H/Si(110) (H-capped everywhere but the reacting site), band of the symmetric B-Cl stretch of Cl bonded to B (mixed with the Si-B stretch of B bonded to two Cl and Si; the higher in wavenumber of 2 such; one mode per cell) at the reacting site after the step BCl3(g) → BCl2* + Cl* (at two bonded surface atoms (bare Si and bare Si)), 1.3 nm² per periodic cell | r2SCAN+rVV10 (remark: not checked against measurements; the product may have lower forms) | out-of-plane IR intensity per cell 53 km/mol
(101)-oriented alpha-cristobalite SiO₂ with 4.9 Q3 Si-OH surface sites per nm², band of the O-H stretch of hydrogen-bonded OH bonded to Si (the 3rd highest in wavenumber of 4 such; one mode per cell) at the reacting site before the step Si-O-H* + HfCl4 → Si-O-HfCl3* + HCl (earlier: SiCl4 binds at O-H and loses Cl as HCl, then H2O replaces the grafted group's Cl with OH, releasing HCl (three times)), 1.6 nm² per periodic cell | PBEsol (remark: not checked against measurements; rough, from few k-points) | sum of the two in-plane components of the infrared intensity per cell 1500 km/mol